DFT results

[PBEsol+DMFT] Ti2Ga (No. 189): calculated energy gap = 0.00 eV
[r2SCAN+D4] Cs4TlF5 (I4): me* = 1.59 m₀
[HSE06] BaTiNiAs2 (No. 119): calculated minimum direct band gap = 0.479 eV
[r²SCAN] PtSi3C3Sn (Pm): lowest Γ-point phonon frequency excluding acoustic modes (imaginary reported as negative) = 87.81 cm-1